Computed values

1. monoclinic PbHfO3 (lead hafnium oxide) in P2_1/m, no. 11: HSE06 shortest interatomic contact 2.079 Å